LaSc2S4Cl (space group P4/mmm, No. 123) was studied in DFT-PBEsol, where its density equals 2.934 g/cm³, its average nearest-neighbor distance equals 2.527 angstrom, its lattice parameter along the a axis equals 4.771 angstrom, its unit-cell parameter c equals 9.757 angstrom and its average distance from the Cl site to its 2 nearest neighbors equals 2.436 angstrom.
Within DFT-PBEsol, AgGaHf2O6 (space group P4/mmm) is found to have a density of 8.055 g/cm³, an average nearest-neighbor distance of 2.163 angstrom, a lattice parameter along the a axis of 4.003 angstrom, a unit-cell parameter c of 8.111 angstrom and an average distance from the Hf site to its 6 nearest neighbors of 2.030 angstrom.
Within DFT-PBEsol, cubic sodium tantalate is found to have a density of 6.791 g/cm³, an average nearest-neighbor distance of 2.138 angstrom, a lattice parameter along the a axis of 3.949 angstrom and an average distance from the Na site to its 12 nearest neighbors of 2.793 angstrom. Experimentally, it has a = 3.89 Å (perovskite, cubic perovskite cell). Experimentally, NaTaO3 (perovskite type, Pnma) has a density of 7.119 g/cm³ (X-ray cell volume).
NiW (space group R-3m, No. 166) was studied in DFT-PBEsol, where its density equals 15.08 g/cm³, its average nearest-neighbor distance equals 2.646 angstrom, its lattice parameter along the a axis equals 2.681 angstrom, its unit-cell parameter c equals 12.88 angstrom and its average distance from the W site to its 12 nearest neighbors equals 2.663 angstrom.
Within DFT-PBE, Zr4C3N (space group R-3m, No. 166) is found to have a density of 6.695 g/cm³, an average nearest-neighbor distance of 2.319 angstrom, a lattice parameter along the a axis of 3.316 angstrom, a unit-cell parameter c of 32.42 angstrom and an average distance from the Zr site to its 6 nearest neighbors of 2.344 angstrom.
cubic ScLaO3 was studied in DFT-PBEsol, where its density equals 5.888 g/cm³, its average nearest-neighbor distance equals 2.181 angstrom, its lattice parameter along the a axis equals 4.029 angstrom and its average distance from the La site to its 12 nearest neighbors equals 2.849 angstrom. As measured, ScLaO3 (perovskite, Pnma) has a density of 5.786 g/cm³ (from unit-cell volume).
Ge4S5Se3 (space group P1) (at 4 GPa) was studied in PBE+D3(BJ), where its density equals 5.094 g/cm³, its average nearest-neighbor distance equals 2.433 angstrom and its average distance from the Ge site to its 6 nearest neighbors equals 2.454 angstrom.
Within DFT-PBEsol, fcc tungsten is found to have a density of 19.10 g/cm³, an average nearest-neighbor distance of 2.827 angstrom, a lattice parameter along the a axis of 3.998 angstrom and an average distance from the W site to its 12 nearest neighbors of 2.827 angstrom. Measurements on W (Im-3m) find a density of 19.3 g/cm³ (bulk). Measurements on W (γ (fcc, A1), Fm-3m) find a = 4.13 Å (film, 298 K).